First-principles data

Fe2NiSr3O9 in P-3m1 by r2SCAN+U -> energy width ΔE of the hyperbolic window 0.00 eV, mean imaginary part of the interband dielectric function from 800 to 2500 nm 11
FeMn in Imma by r2SCAN -> energy width ΔE of the hyperbolic window 0.00 eV, mean imaginary part of the interband dielectric function from 800 to 2500 nm 33
Ni4As in I4/m by r2SCAN -> energy width ΔE of the hyperbolic window 0.00 eV, mean imaginary part of the interband dielectric function from 800 to 2500 nm 39
Ru2MgGe in Cmcm by r2SCAN -> energy width ΔE of the hyperbolic window 0.00 eV, mean imaginary part of the interband dielectric function from 800 to 2500 nm 31
Ca3Mg2 in P4/mbm by r2SCAN -> energy width ΔE of the hyperbolic window 0.00 eV, mean imaginary part of the interband dielectric function from 800 to 2500 nm 27
Ga4Pd3IrCa2 in P-4m2 by r2SCAN -> energy width ΔE of the hyperbolic window 0.00 eV, mean imaginary part of the interband dielectric function from 800 to 2500 nm 50
Al5Pd4Y2 in Fmmm by r2SCAN -> energy width ΔE of the hyperbolic window 0.00 eV, mean imaginary part of the interband dielectric function from 800 to 2500 nm 38
Sn2InCu2 in C2/c by r2SCAN -> energy width ΔE of the hyperbolic window 0.00 eV, mean imaginary part of the interband dielectric function from 800 to 2500 nm 79
MgPtSn2 in Cmcm by r2SCAN -> energy width ΔE of the hyperbolic window 0.00 eV, mean imaginary part of the interband dielectric function from 800 to 2500 nm 42
In3ZnPt4Sr2 in P-4m2 by r2SCAN -> energy width ΔE of the hyperbolic window 0.00 eV, mean imaginary part of the interband dielectric function from 800 to 2500 nm 36
Nb10Ti in C2/m by r2SCAN -> energy width ΔE of the hyperbolic window 0.00 eV, mean imaginary part of the interband dielectric function from 800 to 2500 nm 27
Al7Cu2Mg3 in R-3m by r2SCAN -> energy width ΔE of the hyperbolic window 0.00 eV, mean imaginary part of the interband dielectric function from 800 to 2500 nm 71